Ni at the coincidence interface of Rh(111) with N-terminated WC-type TaN(0001), one solute atom per 1.00 nm², matched at 16:13 surface cells, rotated by 13.9°, TaN strained by 1.5% and 1.5% by RPBE (remark: not checked against measurements; an idealized interface, with no sites tried inside the TaN) => segregation energy at the most stable site, relative to a substitutional site in bulk Rh (negative = favorable segregation) -0.39 eV
interfacial Sn in the Rh(111)/Ti-TiN(111) coincidence interface (Ti-terminated TiN), solute on the most compressed Rh site, one per 1.00 nm², 16:13 cell match, 13.9° rotation, TiN strain -0.4% and -0.4% by r²SCAN (remark: not checked against measurements; an idealized interface, with no sites tried inside the TiN) => dopant or impurity segregation energy, bulk Rh substitutional site as zero (negative if trapped) 0.11 eV